- rhombohedral NaUS4 [R-3m]: DFT (PBEsol) density of states within about 0.2 eV of the Fermi level 0.697 states/eV per atom, shear modulus (Hill average) 17.73 GPa, Young's modulus (Hill average) 46.44 GPa, elastic constant C11 118.6 GPa, elastic constant C12 69.95 GPa, elastic constant C13 19.83 GPa
- SnSi4C3Ge2 [Imm2], -1% biaxial strain in the (100) plane: rev-vdW-DF2 density of states within about 0.2 eV of the Fermi level 0.179 states/eV per atom, energy relative to the unstrained cell 1.390 meV/atom, mean in-plane stress, positive in tension -1.256 GPa
- tetragonal HfCo4Ge6 [I-42m]: BLYP (remark: doubtful: it includes the strain energy of another functional's geometry) formation energy -0.02 eV per atom
- monoclinic BiSe2 (bismuth diselenide) [C2/m], uniaxial strain ∥ [010]: -3.6%: r²SCAN+D3(BJ) electron effective mass 0.22 electron masses
- tetragonal Y2PdZn [P4/mmm]: DFT (PBEsol) density of states within about 0.2 eV of the Fermi level 0.647 states/eV per atom, mean Fermi velocity 4.357 10⁵ m/s, shear modulus (Hill average) 35.34 GPa, Young's modulus (Hill average) 92.44 GPa, elastic constant C11 125.8 GPa, elastic constant C12 64.70 GPa
- orthorhombic Zr3CoPd2Ge3 [Amm2]: TPSS density of states within about 0.2 eV of the Fermi level 0.703 states/eV per atom
- tetragonal CsRbIrCl4Br2 [I-4m2]: DFT (PBEsol) density of states within about 0.2 eV of the Fermi level 0.784 states/eV per atom, spin polarisation near the Fermi level -64.30 %, shear modulus (Hill average) 6.29 GPa, Young's modulus (Hill average) 16.19 GPa, elastic constant C11 22.98 GPa, elastic constant C12 6.75 GPa
- Be2Zn3SSe4 [R3m]: DFT (PBEsol) electron effective mass 0.15 electron masses
- monoclinic BiSbTe2Se2 [Cm], at a pressure of 0.5 GPa: SCAN0 (remark: doubtful) calculated smallest direct gap 1.370 eV
- tetragonal CuScTe2 [P-4m2]: TASK calculated band gap 1.78 eV
- D03 triiron aluminide, uniaxial strain ∥ [110]: +0.75%: hybrid DFT (HSE06) magnetic moment 1.99 μB per atom; vs measured: unstrained Fe3Al (Fm-3m): saturation moment per atom = 1.3 μB
- monoclinic Au2CuIn2 [C2/m]: DFT (PBEsol) lattice constant a 4.515 Å, lattice constant b 4.413 Å, lattice constant c 9.170 Å, density 12.63 g/cm³, mean distance to the nearest neighbour 2.723 Å, β of the conventional cell 98.70 °
- MgIn2Se2Te2 [C2]: DD-r²SCANH calculated smallest direct gap 2.293 eV
- tetragonal Cd2GeSiP4 [I-4]: hybrid DFT (HSE06) (remark: doubtful: it includes the strain energy of another functional's geometry) formation energy -0.20 eV per atom
- rhombohedral Ti3Ru4Zn [R-3m]: DFT (PBEsol) (remark: without LO-TO splitting) highest zone-center phonon 288 cm⁻¹
- hafnium indium carbide MAX phase [P6_3/mmc], uniaxial strain ∥ [1-100]: -1%: vdW-DF2 density of states within about 0.2 eV of the Fermi level 0.254 states/eV per atom
- monoclinic Sc2CrMnCSi2 [Cm], ordering with Cm symmetry, 33% of pairs unlike: DFT (r2SCAN) (remark: doubtful) density 4.380 g/cm³, mean distance to the nearest neighbour 2.147 Å, lattice constant a 10.33 Å, lattice constant b 10.74 Å, lattice constant c 6.649 Å, β of the conventional cell 125.2 °
- Mg2Cd3Se3Te2 [R3m], -4.5% biaxial strain in the (10-10) plane, other dimensions held: DFT (PBEsol) (remark: doubtful: the gap is so narrow that the bands may be inverted) electron effective mass 0.09 electron masses
- Ta4Nb7 [P-1], -1.5% biaxial strain in the (001) plane: LDA (VWN) calculated band gap 0.00 eV
- orthorhombic Y5TiZn6 [Immm]: DFT (PBEsol) density of states within about 0.4 eV of the Fermi level 0.894 states/eV per atom
- Sc5CuSe6S2 [R3m], -0.5% biaxial strain in the (0001) plane: DFT-LDA calculated smallest direct gap 0.933 eV
- tetragonal YSc2As3 [I4/mmm]: DFT-LDA calculated band gap 0.00 eV
- CoNi2Sn3 [P-3m1]: vdW-DF-cx+SOC density of states within about 0.2 eV of the Fermi level 0.502 states/eV per atom
- hexagonal tricobalt nitride, biaxial ε_∥ = +0.8%, (10-10) plane: DFT (PBEsol) volume 9.3 Å³ per atom